Calculated properties

the reaction CH3CH(CH3)OH* → CH3C(CH3)OH* + H* on Ru(0001) precovered with 1.9 (MeCp) per nm², 1.59 nm² cell by optB88-vdW//rev-vdW-DF2 (remark: the same calculation in rev-vdW-DF2 missed its lab check on clean surfaces' barriers) -> activation barrier from the adsorbed reactant 1.03 eV
reaction Ir(cod)(Cp)* → Ir(cod)* + (Cp)* on Ir(100), cod: 1,5-cyclooctadiene by rev-vdW-DF2 (remark: this method missed its lab check; DFT didn't follow the whole path) -> activation barrier from the adsorbed reactant 0.22 eV, energy of the transition state relative to the gas-phase reactant -1.56 eV
elementary step HCHO* → CH<sub>2</sub>* + O* on Br-covered Mo(110) with 6.2 preadsorbed Br atoms per nm², 1.12 nm² cell by rev-vdW-DF2 (remark: this method missed its lab check on clean surfaces' barriers) -> activation barrier from the adsorbed reactant 0.35 eV, reverse activation barrier from the separately adsorbed products 2.14 eV, energy of the transition state less that on the clean surface, both relative to the gas 0.58 eV
the reaction CH3C(CH2)N* → CH2C(CH2)N* + H* on Al/Cu-terminated η2-CuAl(001) (axes b < c < a) by optB88-vdW//rev-vdW-DF2 (remark: the same calculation in rev-vdW-DF2 missed its lab check; the barrier may be too low, as DFT didn't follow the whole path) -> activation barrier from the adsorbed reactant 1.11 eV
the reaction HCOOH* → HCO* + OH* on Rh(111) precovered with 3.0 CH2CHCH2 per nm², 1.01 nm² cell by r2SCAN+rVV10//rev-vdW-DF2 (remark: the same calculation in rev-vdW-DF2 missed its lab check on clean surfaces' barriers; the slab's lower magnetic state isn't used) -> activation barrier from the adsorbed reactant 0.24 eV
reaction acac* → CH3C(CH)O* + CH3CO* on Al-terminated NiAl(100), acac: acetylacetonate by rev-vdW-DF2 (remark: this method missed its lab check; the barrier may be too low, as DFT didn't follow the whole path) -> activation barrier from the adsorbed reactant 0.42 eV
Si<sub>2</sub>H<sub>6</sub>* → SiH<sub>3</sub>SiH<sub>2</sub>* + H* on F-precovered, Si-terminated tetragonal MoSi<sub>2</sub>(112) (16.9 F/nm²), 1.24 nm² cell by rev-vdW-DF2 (remark: this method missed its lab check on clean surfaces' barriers; the surface itself rearranges; the layer has a lower arrangement that the search missed; the layer rearranges into a higher form than its reference, and a lower one may exist; may include a further rebuilding of the surface) -> activation barrier from the adsorbed reactant 1.29 eV
surface reaction AlH(CH<sub>3</sub>)* → AlH* + CH<sub>3</sub>* on θ-phase CuAl<sub>2</sub>(101) (Al/Cu termination) by RPBE//rev-vdW-DF2 -> activation barrier from the adsorbed reactant 0.94 eV
bond scission SiH<sub>2</sub>Cl<sub>2</sub>* → SiH<sub>2</sub>Cl* + Cl* on Ni/Si-terminated NiSi(111) bearing 1.9 coadsorbed dimethylaminopropoxide (dmap) per nm², 1.54 nm² cell, dmap: 1-dimethylamino-2-propoxide by rev-vdW-DF2 (remark: this method missed its lab check on clean surfaces' barriers; an adsorbed state may be short-lived; only a state on top of the layer, and a chemisorbed one may have been missed; the layer has a lower arrangement that the search missed; the barrier may be too high, as the path starts above the reactants' lowest state; only an estimate, as no saddle converged) -> activation barrier from the adsorbed reactant 0.51 eV
the reaction HI* → H* + I* on Si-terminated CoSi2(111) precovered with 7.2 I per nm², 1.12 nm² cell by optB88-vdW//rev-vdW-DF2 (remark: the same calculation in rev-vdW-DF2 missed its lab check on clean surfaces' barriers) -> activation barrier from the adsorbed reactant 0.14 eV, reverse activation barrier from the separately adsorbed products 0.71 eV, energy of the transition state relative to the gas-phase reactant -0.33 eV